| Formula | Symmetry | Theory | Result |
|---|---|---|---|
| K3Ni2AsO6 | C2/m | HSE | calculated smallest direct gap 4.29 eV |
| LiYI3 | P2_1/m | HSE | calculated smallest direct gap 0.92 eV; calculated fundamental gap including spin–orbit effects 0.88 eV |
| LiAuSe | Fddd | HSE | calculated smallest direct gap 2.61 eV; calculated fundamental gap including spin–orbit effects 2.22 eV; calculated minimum direct band gap with spin-orbit coupling 2.35 eV |
| K2NiWO2(PO4)2 | P4_12_12 | HSE | calculated smallest direct gap 4.41 eV; calculated fundamental gap including spin–orbit effects 4.28 eV |
| LiBa2PtO6 | Fm-3m | HSE | calculated smallest direct gap 0.74 eV |
| C26H32N2NiO2S4 | P-1 | HSE | calculated smallest direct gap 3.32 eV; calculated fundamental gap including spin–orbit effects 3.30 eV |
| ordered Sr0.5Ca0.5Se | R-3m | HSE | calculated smallest direct gap 3.82 eV; calculated fundamental gap including spin–orbit effects 2.85 eV; calculated minimum direct band gap with spin-orbit coupling 3.70 eV |
| C9H9NO2 | P-1 | HSE | calculated smallest direct gap 4.03 eV; calculated fundamental gap including spin–orbit effects 4.03 eV |
| Rb2LiU2S6 | C2/m | HSE | calculated smallest direct gap 0.57 eV |
| C12H12Cl2N2Zn | P2_1/m | HSE | calculated smallest direct gap 3.75 eV; calculated fundamental gap including spin–orbit effects 3.75 eV |
| Rb2Pt3S4 | Fmmm | HSE | calculated smallest direct gap 2.55 eV; calculated fundamental gap including spin–orbit effects 2.36 eV; calculated minimum direct band gap with spin-orbit coupling 2.55 eV |
| MgMn4O8 | R-3m | HSE | calculated smallest direct gap 2.82 eV |